[DFT (PBE)] HfPd2 (I4/mmm), (110) surface, 7.3 Å film: average DOS within approximately ±0.2 eV of the Fermi level = 0.565 states/eV per atom
[DFT (PBEsol)] Mg4SeSTe2 (Pm, monoclinic): static εr = 8.0
[rev-vdW-DF2] NbWMo2S8 (Cm, monoclinic), two-dimensional (2D) nanosheet, 1 monolayer: average DOS within approximately ±0.2 eV of the Fermi level = 0.288 states/eV per atom
[DFT (PBE)] PtBi2(1 0 0) surface (I4/mmm, tetragonal), film 8.5 angstroms in thickness: E_vac − EF = 4.35 eV
[DFT (r2SCAN)] IrGe (Pnma), (010) surface, 5.3 Å film: mean distance to the closest neighbouring atom = 2.427 Å, film thickness (nucleus to nucleus) = 3.523 Å, smallest interatomic separation = 2.411 Å
[DFT-LDA] Ba2LaNbO6 (C2/m, monoclinic): calculated max. energy gap near EF = 3.054 eV, calculated E_gap (HOMO-LUMO) = 3.054 eV
[LAK] Fe7Co (Im-3m, cubic), zinc on the iron site (next to 8 Fe), doped with 14.3% zinc: average DOS within approximately ±0.4 eV of the Fermi level = 0.321 states/eV per atom, electron spin polarization in an energy window around EF = -22.14 %, total spin magnetic moment of the cell = 17.6 μB, largest on-site spin moment = 2.799 μB
[DFT (r2SCAN)] ZnS(0 0 1) surface (P42/mnm, tetragonal), film 15.2 angstroms in thickness: calculated bandgap energy = 2.92 eV [lab value: bulk ZnS (β, zincblende, F-43m): band gap 3.84 eV]
[DFT (r2SCAN)] TaNbAsP(0 1 0) surface (Pc, monoclinic), film 9.6 angstroms in thickness: electron affinity χ = 4.13 eV
[DFT (PBE)] VCo2Sn(1 1 0) surface (Fm-3m, cubic), film 6.4 angstroms in thickness: magnetic moment per atom = 0.35 Bohr magnetons per atom
[PET-OMat-S (machine-learned potential)] CoSbS (P213, cubic), neutral sulfur-site vacancy, 24 atoms per supercell, pure elements as reference: energy of formation = 2.74 eV
[DFT (PBEsol)] GaAl3N4 (P-43m), O substituting for N, 1 in 16: a-axis lattice constant = 4.415 Å, average distance from the impurity site to the 4 nearest atoms = 1.984 Å, per-atom volume change ΔV/V0 = 0.412 %
[PBE+D3(BJ)] akimotoite (MgSiO3), (10-11) face, film 15.6 angstroms in thickness: electron affinity χ = 2.04 eV
[SCAN] YAl3N4 (P3m1, trigonal): calculated bandgap energy = 2.73 eV
[DFT (r2SCAN)] ordered In0.75Al0.25N (Pm, monoclinic), zinc on the aluminum site, 1 out of 4: a-axis lattice constant = 5.574 Å, cell parameter along the b axis = 3.434 Å, c = 5.972 Å, average distance from the impurity site to the 4 nearest atoms = 2.086 Å, per-atom volume change ΔV/V0 = 0.949 %
[PBE+D3(BJ)] 2H-TaS2, two-dimensional (2D) nanosheet, 3 layers thick: average DOS within approximately ±0.2 eV of the Fermi level = 0.748 states/eV per atom
[DFT-LDA] Pt4Se3S3Te2, two-dimensional (2D) nanosheet (remark: doubtful: the gap is so narrow that the bands may be crossed or inverted): calculated bandgap energy = 0.12 eV
[DFT (r2SCAN)] ZrS (P63/mmc), (10-10) surface, 8.7 Å film: average DOS within approximately ±0.2 eV of the Fermi level = 0.773 states/eV per atom
[DFT (PBE)] PdNiSi2(0 0 1) surface (P21/m, monoclinic), film 5.9 angstroms in thickness: mean distance to the closest neighbouring atom = 2.324 Å, film thickness (nucleus to nucleus) = 4.742 Å, smallest interatomic separation = 2.282 Å
[DFT (PBEsol)] BaSrPt2Sb6 (Amm2, orthorhombic): average DOS within approximately ±0.4 eV of the Fermi level = 0.489 states/eV per atom
[DFT (PBE)] TlVC2 (R3m): a-axis lattice constant = 3.477 Å, c = 16.97 Å
[DFT-LDA] Ti2Mo2CN (I-4m2): average DOS within approximately ±0.2 eV of the Fermi level = 0.796 states/eV per atom
[DFT (PBEsol)] LiAgBiNbO6 (R3, rhombohedral) (remark: doubtful: the gap is so narrow that the bands may be inverted): CBM effective mass = 1.31 m_0
[HSEsol] Na2Ag3Cl5 (C2/m), (010) surface, 5.9 Å film: calculated bandgap energy = 3.40 eV
[optB88-vdW] KH(0 0 1) surface (Fm-3m, cubic), film 16.8 angstroms in thickness: ionization potential = 3.81 eV
[PBE+D3(BJ)] WSSe (R3m, rhombohedral): atomic volume = 18.5 Å^3/atom
[DFT (PBEsol)] Cd4ZnS3Se2 (R3m, rhombohedral): a-axis lattice constant = 4.119 Å, c = 50.99 Å
[DFT-LDA] ordered Sn0.5Ge0.5S (Pmc21, orthorhombic), two-dimensional (2D) nanosheet, 2 layers thick: calculated bandgap energy = 0.90 eV
[PBE+D3(BJ)] CsKH2 (R-3m), Sr substituting for Cs, 1 in 7 (remark: doubtful: the k-mesh, or the interpolation on it, may be too coarse): total spin magnetic moment of the cell = 0.042 μB, largest on-site spin moment = 0.001 μB
[DFT (PBEsol)] WZ AlAs, germanium on the aluminum site, 1 out of 24: a-axis lattice constant = 4.009 Å, c = 6.585 Å, average distance from the impurity site to the 4 nearest atoms = 2.520 Å, per-atom volume change ΔV/V0 = 0.390 %
[DFT (PBEsol)] MgO, neutral magnesium-site vacancy, 32-site supercell, μ_Mg at the Mg-rich limit: energy of formation = 8.61 eV
[DFT (PBE)] NiAs-type CrTe(10-10) surface (P63/mmc, hexagonal), film 14.3 angstroms in thickness: surface energy γ = 0.43 J/m²